compound; symmetry; theory; remark; result
Sr4CoNbO8; Cmmm; HSE06 hybrid DFT; -; "calculated direct gap E_g^dir 3.64 eV; calculated band gap with SOC 3.62 eV"
Ca2LuWO6; C2/m; HSE06 hybrid DFT; -; calculated direct gap E_g^dir 1.55 eV
Na2S4SnU; #10; HSE06 hybrid DFT; -; calculated direct gap E_g^dir 1.89 eV
K2HgSnSb2; P3m1; HSE06 hybrid DFT; -; "calculated direct gap E_g^dir 0.09 eV; calculated band gap with SOC 0.16 eV; calculated minimum direct band gap with spin-orbit coupling 0.16 eV"
CaMnO4Si; #62; HSE06 hybrid DFT; -; calculated direct gap E_g^dir 4.25 eV
CsBaErO3; Cmcm; HSE06 hybrid DFT; 4f levels left out; calculated direct gap E_g^dir 4.39 eV
ClCs3I2; #164; HSE06 hybrid DFT; -; "calculated direct gap E_g^dir 5.02 eV; calculated band gap with SOC 4.69 eV; calculated minimum direct band gap with spin-orbit coupling 4.69 eV"
C16H18FNO2; #5; HSE06 hybrid DFT; -; "calculated direct gap E_g^dir 5.11 eV; calculated band gap with SOC 5.06 eV"
C4H10Cl4O2W; Cc; r2SCAN+rVV10; -; "calculated direct gap E_g^dir 0.55 eV; calculated band gap with SOC 0.54 eV"
Mo2Se4Te2W; #156; HSE06 hybrid DFT; -; "calculated direct gap E_g^dir 0.97 eV; calculated band gap with SOC 0.78 eV; calculated minimum direct band gap with spin-orbit coupling 0.78 eV"
Pr2SiO4Te; Pbcm; HSE06 hybrid DFT; 4f levels left out; "calculated direct gap E_g^dir 2.88 eV; calculated band gap with SOC 2.80 eV; calculated minimum direct band gap with spin-orbit coupling 2.80 eV"
Ag2Br6LiTl; #146; HSE06 hybrid DFT; -; "calculated direct gap E_g^dir 1.39 eV; calculated band gap with SOC 1.38 eV; calculated minimum direct band gap with spin-orbit coupling 1.38 eV"